Computed values

Within DFT (r2SCAN), a (11-20)-oriented surface of rhombohedral YHfP2 (R-3m, rhombohedral) (d_slab = 7.6 Å) is found to have a surface energy of 1.6 J/m2. A (100)-oriented surface of tetragonal MgLaRhGe2 (I-4m2, tetragonal) (d_slab = 10.4 Å) was studied in hybrid DFT (HSE06) (remark: doubtful: it includes the strain energy of another functional's geometry), where its surface energy equals 1.4 J/m2. Within r2SCAN+SOC, a (11-20)-oriented surface of rhombohedral HfTi2C2 (R-3m, rhombohedral) (d_slab = 4.7 Å) (remark: doubtful: it includes the strain energy of another functional's geometry) is found to have a surface energy of 3.0 J/m2. Within WC, a (001)-oriented surface of tetragonal MgIn8 (I4/mmm, tetragonal) (d_slab = 9.8 Å) (remark: doubtful: it includes the strain energy of another functional's geometry) is found to have a surface energy of 0.4 J/m2. Within DFT-PBEsol, the (001) surface of Co5Pd2 (C2/m) (15.1 Å film) is found to have a surface energy of 2.1 J/m2. A (0001)-oriented surface of D019 Ti3Sn (P63/mmc, hexagonal) (d_slab = 9.4 Å) was studied in DFT (LDA), where its surface energy equals 1.8 J/m2. The (101) surface of CoGe2 (I4/mcm) (5.6 Å film) was studied in DFT (r2SCAN), where its surface energy equals 1.0 J/m2. A (110)-oriented surface of tetragonal Hf2FeIn (P4/mmm, tetragonal) (d_slab = 6.4 Å) was studied in DFT (r2SCAN), where its surface energy equals 1.6 J/m2. Within DFT-PBEsol, a (010)-oriented surface of monoclinic NiPS (P21/c, monoclinic) (d_slab = 8.2 Å) is found to have a surface energy of 0.6 J/m2. Within hybrid DFT (HSE06), a (110)-oriented surface of tetragonal RhPt5 (P4/mmm, tetragonal) (d_slab = 7.8 Å) (remark: doubtful: it includes the strain energy of another functional's geometry) is found to have a surface energy of 2.1 J/m2. A (11-20)-oriented surface of rhombohedral RaWF6 (R-3m, rhombohedral) (d_slab = 11.4 Å) was studied in r2SCAN+SOC, where its surface energy equals 0.2 J/m2. Within DFT (LDA), the (010) surface of Ge3SSeTe (Cm) (4.0 Å film) (remark: doubtful: it includes the strain energy of another functional's geometry) is found to have a surface energy of 0.4 J/m2. Within MACE-MPA-0 (machine-learned potential), a (001)-oriented surface of monoclinic AgGaOS (P21/c, monoclinic) (d_slab = 11.6 Å) is found to have a surface energy of 0.3 J/m2. The (110) surface of Mn5FeCo4 (P4/mmm) (4.0 Å film) was studied in PBEsol+SOC (remark: doubtful: it includes the strain energy of another functional's geometry), where its surface energy equals 2.9 J/m2. Within DFT (r2SCAN), the (101) surface of Zr4NiP (P4/mcc) (4.1 Å film) is found to have a surface energy of 1.7 J/m2. Within DFT-PBEsol, the (11-20) surface of SnGe4SSe4 (R3m) (5.9 Å film) is found to have a surface energy of 0.4 J/m2. Within hybrid DFT (HSE06), a (110)-oriented surface of cubic IrRhAl2 (Fm-3m, cubic) (d_slab = 8.4 Å) (remark: doubtful: it includes the strain energy of another functional's geometry) is found to have a surface energy of 2.2 J/m2. A (100)-oriented surface of tetragonal SmNi2B2C (I4/mmm, tetragonal) (d_slab = 5.4 Å) was studied in hybrid DFT (HSE06) (remark: doubtful: it includes the strain energy of another functional's geometry), where its surface energy equals 1.9 J/m2. The (100) surface of Ca3Pd2Au7 (C2/m) (9.0 Å film) was studied in hybrid DFT (HSE06) (remark: doubtful: it includes the strain energy of another functional's geometry), where its surface energy equals 0.9 J/m2. Within MS-B86bl, a (001)-oriented surface of cubic Pd4Al (P213, cubic) (d_slab = 6.6 Å) (remark: doubtful: it includes the strain energy of another functional's geometry) is found to have a surface energy of 1.7 J/m2. A (001)-oriented surface of orthorhombic Ti5VRh6 (Immm, orthorhombic) (d_slab = 12.1 Å) was studied in hybrid DFT (HSE06) (remark: doubtful: it includes the strain energy of another functional's geometry), where its surface energy equals 2.3 J/m2. Within DFT (LDA), a (010)-oriented surface of monoclinic Sr4O3F2 (C2/m, monoclinic) (d_slab = 3.6 Å) (remark: doubtful: it includes the strain energy of another functional's geometry) is found to have a surface energy of 1.0 J/m2. A (10-11)-oriented surface of trigonal RaAs2O6 (P-31m, trigonal) (d_slab = 7.0 Å) was studied in PET-MAD-S 1.6 (machine-learned potential), where its surface energy equals 0.5 J/m2. A (010)-oriented surface of monoclinic Mg2HfZr3N6 (C2/m, monoclinic) (d_slab = 9.5 Å) was studied in SevenNet-0 (machine-learned potential), where its surface energy equals 1.6 J/m2. Within DFT (r2SCAN), a (010)-oriented surface of monoclinic InGaAl2N4 (C2/m, monoclinic) (d_slab = 6.0 Å) is found to have a surface energy of 2.2 J/m2. A (110)-oriented surface of cubic TiIrZnGa (F-43m, cubic) (d_slab = 8.6 Å) was studied in MS-PBEl (remark: doubtful: it includes the strain energy of another functional's geometry), where its surface energy equals 1.7 J/m2. A (110)-oriented surface of tetragonal La4YGa5 (P4/mmm, tetragonal) (d_slab = 5.2 Å) was studied in AM05 (remark: doubtful: it includes the strain energy of another functional's geometry), where its surface energy equals 1.0 J/m2. Within DFT (LDA), a (001)-oriented surface of monoclinic BiGaSe3 (P21/m, monoclinic) (d_slab = 20.0 Å) (remark: doubtful: it includes the strain energy of another functional's geometry) is found to have a surface energy of 0.5 J/m2. Within r2SCAN+SOC, a (11-20)-oriented surface of hexagonal NbCu2 (P6/mmm, hexagonal) (d_slab = 6.4 Å) is found to have a surface energy of 2.4 J/m2. Within DFT (r2SCAN), a (10-10)-oriented surface of trigonal V2W7 (P-3m1, trigonal) (d_slab = 11.4 Å) is found to have a surface energy of 3.7 J/m2. Within DFT (LDA), a (100)-oriented surface of tetragonal HfCuSi2 (P4/nmm, tetragonal) (d_slab = 3.7 Å) (remark: doubtful: it includes the strain energy of another functional's geometry) is found to have a surface energy of 1.9 J/m2. A (100)-oriented surface of tetragonal USiS (P4/nmm, tetragonal) (d_slab = 9.3 Å) was studied in DFT (r2SCAN) (remark: doubtful: it includes the strain energy of another functional's geometry), where its surface energy equals 1.3 J/m2.